Formula & Symmetry & Case & Theory & Remark & Result \\
\hline
HfZrO$_4$ (HZO) & Pc & F$_{\mathrm{O}}$-Ti$_{\mathrm{Hf}}$ complex, polar orthorhombic phase, Hf and Zr in alternate (001) planes, charge +2, spin 1/2, on the O site with 1 Hf and 2 Zr at a mean 2.11 Å, about C1 symmetry, nucleus: F with 2 Zr at 2.11 to 2.24 Å and 1 Ti at 2.44 Å, part of the defect, 2.75 Å from the atom with the most spin & HSE06 & in a test radical the isotropic part was over 25% off the all-electron value & isotropic ¹⁹F hyperfine coupling a -9.86 MHz; axial ¹⁹F hyperfine coupling b (A∥ = a + 2b) 1.44 MHz \\
monoclinic InGaZnO$_4$ (IGZO) & P2/m & Li$_{\mathrm{Zn}}$-F$_{\mathrm{i}}$ complex, Ga and Zn ordered in rows, charge -1, spin 1/2, about C1 symmetry, nucleus: F with 1 Li at 1.80 Å, 1 Ga at 1.87 Å and 1 Zn at 2.13 Å, part of the defect, 2.19 Å from the atom with the most spin & r2SCAN on HSE06 geometries & in a test radical the isotropic part was over 25% off the all-electron value & isotropic ¹⁹F hyperfine coupling a 120 MHz; axial ¹⁹F hyperfine coupling b (A∥ = a + 2b) 153 MHz \\
HfSiO4 & I41/amd & F on O's site next to a vacancy of O, charge -2, spin 1/2, about Cs symmetry, nucleus: F with 2 Hf at 2.06 to 2.23 Å, part of the defect, 4.36 Å from the atom with the most spin & DD-PBE0 on HSE06 geometries & - & isotropic ¹⁹F hyperfine coupling a -34.1 MHz; axial ¹⁹F hyperfine coupling b (A∥ = a + 2b) -3.28 MHz; net spin on the atom (in its Voronoi cell) -0.001 electrons \\
4H-silicon carbide & P6$_3$mc & As$_{\mathrm{Si}}$-F$_{\mathrm{C}}$ complex, 4H polytype, charge +1, spin 1/2, on the hexagonal site of Si and the quasi-cubic site of C, about C1 symmetry, nucleus: F with 2 Si at 1.77 Å, part of the defect, 2.59 Å from the atom with the most spin & PBEsol on HSE06 geometries & in a test radical the isotropic part was over 25% off the all-electron value & isotropic ¹⁹F hyperfine coupling a 392 MHz; axial ¹⁹F hyperfine coupling b (A∥ = a + 2b) 30.0 MHz \\
polar orthorhombic hafnia & Pca2$_1$ & F$_{\mathrm{O}}$-Sc$_{\mathrm{Hf}}$ complex, charge +1, spin 1/2, on the O site with 3 Hf at a mean 2.10 Å, about C1 symmetry, nucleus: F with 1 Sc at 2.15 Å, 2 Hf at 2.24 to 2.26 Å and 1 O at 2.47 Å, part of the defect, 2.96 Å from the atom with the most spin & HSE06 & a lower, rearranged state exists; the electron may be partly the host's own; in a test radical the isotropic part was over 25% off the all-electron value & isotropic ¹⁹F hyperfine coupling a -2.35 MHz; axial ¹⁹F hyperfine coupling b (A∥ = a + 2b) 1.90 MHz \\
ZrSiO4 & I41/amd & F on O's site next to N on O's site, charge +1, spin 1/2, about Cs symmetry, nucleus: F with 1 Si at 1.66 Å and 2 Zr at 2.34 to 2.61 Å, part of the defect, 2.61 Å from the atom with the most spin & r2SCAN on HSE06 geometries & in a test radical the isotropic part was over 25% off the all-electron value & isotropic ¹⁹F hyperfine coupling a -15.5 MHz; axial ¹⁹F hyperfine coupling b (A∥ = a + 2b) 2.05 MHz \\
zinc-blende SiGe & F-43m & B on Ge's site next to interstitial F, an ordered alloy, charge -1, spin 1/2, about Cs symmetry, nucleus: F with 1 Si at 1.65 Å, part of the defect, 2.24 Å from the atom with the most spin & PBEsol on HSE06 geometries & this charge is never the stable one; probably depends on the cell's size; in a test radical the isotropic part was over 25% off the all-electron value & isotropic ¹⁹F hyperfine coupling a 272 MHz; axial ¹⁹F hyperfine coupling b (A∥ = a + 2b) 17.2 MHz \\
hexagonal gallium(III) nitride & - & Mn$_{\mathrm{Ga}}$-F$_{\mathrm{i}}$ complex, charge +1, spin 1, about Cs symmetry, nucleus: F with 1 Mn at 1.85 Å and 2 Ga at 2.03 Å, part of the defect, 1.85 Å from the atom with the most spin & PBEsol on HSE06 geometries & may be spin-contaminated; in a test radical the isotropic part was over 25% off the all-electron value & isotropic ¹⁹F hyperfine coupling a 15.5 MHz; axial ¹⁹F hyperfine coupling b (A∥ = a + 2b) -6.28 MHz \\